Simulation summary

Si4GeC2Sn (Pm), Pm order with 71% unlike pairs by LDA → mean density of states in a window of roughly ±0.4 eV centred on E_F 0.213 states/eV per atom
RuCo2Ni2Si10 (I4mm) by r2SCAN → mean density of states in a window of roughly ±0.4 eV centred on E_F 0.264 states/eV per atom
Al₄Zr₂C₅ (R-3m), biaxially strained by +0.75% in the (0001) plane by PBEsol → mean density of states in a window of roughly ±0.4 eV centred on E_F 0.174 states/eV per atom, strain energy 1.874 meV per atom, avg. in-plane stress (+ = tension) 3.410 GPa
NbTa₃O₈ (C2/m) by PBE (remark: doubtful: the average over energy may be far from the value at the Fermi level itself, and can even change the other way) → mean density of states in a window of roughly ±0.4 eV centred on E_F 0.416 states/eV per atom
Sn3Si4C5Ge2 (Cm) by PBE → mean density of states in a window of roughly ±0.4 eV centred on E_F 0.182 states/eV per atom
W₂MoReTe₈ (Pm), uniaxial strain ε = -1.6% along [100] by PBE → mean density of states in a window of roughly ±0.4 eV centred on E_F 0.351 states/eV per atom
Ta₆NbC₇ (Immm), biaxially strained by +2% in the (010) plane by r2SCAN+SOC → mean density of states in a window of roughly ±0.4 eV centred on E_F 0.323 states/eV per atom
NbAlN₂ (P-6) by LDA → mean density of states in a window of roughly ±0.4 eV centred on E_F 0.225 states/eV per atom
Sc₅YN₆ (C2/m), uniaxial [100] strain of +3%, laterally clamped by PBEsol → mean density of states in a window of roughly ±0.4 eV centred on E_F 0.041 states/eV per atom, strain energy 11.86 meV per atom, uniaxial normal stress (compression negative) 10.24 GPa
Ni₄SiGe₃ (Pmn2₁), uniaxial strain ε = +3% along [001] by LDA → mean density of states in a window of roughly ±0.4 eV centred on E_F 0.309 states/eV per atom, strain energy 4.921 meV per atom
RuCuAl₂ (Cmmm) by PBE → mean density of states in a window of roughly ±0.4 eV centred on E_F 0.310 states/eV per atom
ZrTiN₂ (Cmmm) by LDA → mean density of states in a window of roughly ±0.4 eV centred on E_F 0.389 states/eV per atom
TaMo₂ReS₈ (Pmm2) by vdW-DF-C09 → mean density of states in a window of roughly ±0.4 eV centred on E_F 0.369 states/eV per atom
Nb₅N₆ (P6₃/mcm), biaxially strained by +2% in the (11-20) plane by PBEsol (remark: doubtful) → mean density of states in a window of roughly ±0.4 eV centred on E_F 0.296 states/eV per atom
LiFe₂ZnAs₂ (Pmma) by LDA → mean density of states in a window of roughly ±0.4 eV centred on E_F 0.586 states/eV per atom
ZrTa2C3 (P-3m1), +1.2% biaxial strain in the (0001) plane by LAK → mean density of states in a window of roughly ±0.4 eV centred on E_F 0.259 states/eV per atom